Simulation summary

When zinc indium selenide (ZnIn2Se4) (P3m1) is calculated with r²SCAN+D3(BJ), the conduction-band effective mass is 0.08 m0.
We ran HSE06 on an Au-for-Cd substitution (site 2 of 2) in magnesium cadmium zinc selenide (MgCd2Zn3Se6) (Cm) (1 in 6) and found that its substitutional energy is 2.6 eV.
We ran HSE06 on a neutral Cu-on-Sr antisite in SrCuBiS3 (Cmcm) (36-atom cell) (remark: doubtful) and found that its calculated width of the largest electronic gap close to EF is 1.123 eV.
When a neutral native Sr interstitial in SrPtTeO6 (P312) (27-atom cell, from the pure elements) is calculated with LDA (remark: doubtful: it includes the strain energy of another functional's geometry), the formation energy E_f is -2.1 eV.
When In substituting for B (3-fold site) in LaB3O6 (C2/c) (1 in 12) is calculated with LDA (remark: doubtful: it includes the strain energy of another functional's geometry), the substitutional energy is 4.6 eV.
When the (001) surface of RbSb (P212121) (12.7 Å film) is calculated with r2SCAN, the ionization potential is 2.2 eV.
When a neutral interstitial Li atom in Na5H4F (R-3m) (40-atom cell, from the pure elements) is calculated with PET-OMat-S (machine-learned potential), the formation energy E_f is 1.4 eV.
We ran SOGGA on a neutral Nb-site vacancy (site 3 of 5) in TaNb14Rh intermetallic (P4/mmm) (32-atom cell) and found that its density of electronic states g(E) within roughly 0.4 eV on either side of the Fermi level is 1.098 states/eV per atom.
We ran HSE06 on a (11-20)-oriented surface of lanthanum bismuth telluride (La3Bi2Te) (P-3m1) (4.6 Å film) and found that its density of electronic states g(E) within roughly 0.2 eV on either side of the Fermi level is 0.439 states/eV per atom.
We ran r2SCAN on a (001)-oriented surface of strontium platinum germanide (SrPtGe) (P213) (6.6 Å film) and found that its workfunction is 3.3 eV.
When a Rh-for-Zn substitution (site 2 of 2) in 4H-ZnS (P63mc) (1 in 16) is calculated with r2SCAN, the unit-cell parameter a is 3.813 Å, the c-axis lattice parameter is 12.49 Å, the average bond length at the dopant site (4 nearest neighbors) is 2.379 Å and the relative change in volume per atom is 0.417 %.
We ran PBEsol on a (11-20)-oriented surface of Ni7Cu2 intermetallic (P-31m) (8.5 Å film) and found that its density of electronic states g(E) within roughly 0.2 eV on either side of the Fermi level is 1.547 states/eV per atom, its spin polarisation in the vicinity of the Fermi level is -73.81 % and its largest atomic spin magnetic moment is 0.703 μ_B.
We ran r2SCAN on a (100)-oriented surface of GeO2 (Pnma) (9.7 Å film) and found that its CBM depth below vacuum is 4.1 eV.
We ran mBEEF on Pb substituting for Ag in Sr2AgO2Br (R-3m) (1 in 4) and found that its total spin magnetic moment of the cell is 1 μ_B and its largest atomic spin magnetic moment is 0.209 μ_B.
When TiTa2Ru4Al intermetallic (R-3m) is calculated with PET-MAD-S 1.6 (machine-learned potential), the average volume per atom is 15 Å^3/atom.
When a P-for-Se substitution in BaAl2Se2Te2 (Cccm) (1 in 8) is calculated with Hartree-Fock (remark: doubtful: the run may have ended in a false, metastable or unconverged electronic or spin state), the total spin magnetic moment of the cell is 0.500 μ_B and the largest atomic spin magnetic moment is 0.269 μ_B.
When Bi substituting for Zr in ZrTi2N3 (P-3m1) (1 in 8) is calculated with mBEEF (remark: doubtful: it includes the strain energy of another functional's geometry), the substitutional energy is 8.2 eV.
We ran HSE06+D3(BJ) on a sheet of Fe2Te (P-3m1) (2 layers) (remark: doubtful) and found that its workfunction is 4.1 eV.
When TaV4Pd intermetallic (Cmmm) is calculated with PBEsol, the average volume per atom is 14 Å^3/atom.
When a (010)-oriented surface of magnesium cadmium oxide (Mg2CdO3) (Cc) (15.1 Å film) is calculated with HSE06, the mean nearest-neighbour (NN) spacing is 1.977 Å, the slab thickness between the outermost nuclei is 13.31 Å and the shortest interatomic distance is 1.861 Å.
We ran HSE06 on a (001)-oriented surface of Y3Fe4Ga4 intermetallic (I-43m) (3.6 Å film) and found that its workfunction is 4.6 eV.
We ran LDA on RhAu2Zn5 intermetallic (Fmmm) and found that its density of electronic states g(E) within roughly 0.4 eV on either side of the Fermi level is 0.279 states/eV per atom.
We ran r2SCAN on a neutral In-on-P antisite (site 3 of 3) in In5AlN3P3 (P3m1) (36-atom cell, from the pure elements) and found that its formation energy E_f is 4.0 eV.
We ran r2SCAN on a (110)-oriented surface of Mn3Ni2 intermetallic (P4/mmm) (7.8 Å film) and found that its calculated VBM–CBM gap is 0.0 eV.
We ran GLLB-SC on Cd8Zn2SeS7Te2 (C2) and found that its conduction-band effective mass is 0.13 m0.
We ran N12 on Y2CoAl4Ge2 (I4/mmm) and found that its density of electronic states g(E) within roughly 0.2 eV on either side of the Fermi level is 0.287 states/eV per atom.
When palladium gold telluride (Pd5Au2Te) (I4/mmm) is calculated with PET-OMAD-S (machine-learned potential), the B0 is 162 GPa.
We ran SOGGA on a neutral Ge-site vacancy (5-fold site) in ordered SrPd2Ge1.5Si0.5 (P-4m2) (30-atom cell, from the pure elements) (remark: doubtful: it includes the strain energy of another functional's geometry) and found that its formation energy E_f is 2.1 eV.
We ran r²SCAN+D3(BJ) on rhodium zinc antimonide (RhZnSb) (F-43m) and found that its density of electronic states g(E) within roughly 0.2 eV on either side of the Fermi level is 0.478 states/eV per atom and its ⟨vF⟩ is 8.701 10⁵ m/s.
We ran HSE06 on an Au-for-Ni substitution in yttrium rhodium nickel silicide (YRh2NiSi2) (Imma) (1 in 6) and found that its density of electronic states g(E) within roughly 0.4 eV on either side of the Fermi level is 0.287 states/eV per atom.
When a (100)-oriented surface of Mg2Pd5Al intermetallic (Pbam) (13.5 Å film) is calculated with optB88-vdW, the density of electronic states g(E) within roughly 0.2 eV on either side of the Fermi level is 0.312 states/eV per atom.
When a neutral Sn vacancy (site 1 of 3) in Sr2Cu3ZnSn4 (P-4m2) (30-atom cell, from the pure elements) is calculated with HSE06 (remark: doubtful: it includes the strain energy of another functional's geometry), the formation energy E_f is 1.2 eV.